Calculated properties

HSE06 on r2SCAN geometries predicts that an O atom (bonded to 1 In, 1 Ga and 1 Zn; 2.50 Å from the defect) at interstitial H (charge -1; as H on metal; nearest metals Ga at 1.7 Å, In at 2.3 Å, Ga at 2.5 Å, Ga at 2.6 Å and Zn at 3.1 Å) in amorphous phase of InGaZnO4 (270 K/ps quench) (remark: such values missed their lab check; a learned potential made the glass; usually not the lowest form at this charge) has a quadrupole coupling C_Q of ¹⁷O of 5.80 MHz.